| Compound | Symmetry | System | Method | Remark | ΔEf [eV atom⁻¹] |
|---|---|---|---|---|---|
| Ni3Pd3InSn | Pm, #6 | - | MACE-MPA-0 (machine-learned potential) | - | -0.26 |
| 1T-TaS2 | - | two-dimensional crystal, 1L | vdW-DF-cx | doubtful: it includes the strain energy of another functional's geometry | -1.15 |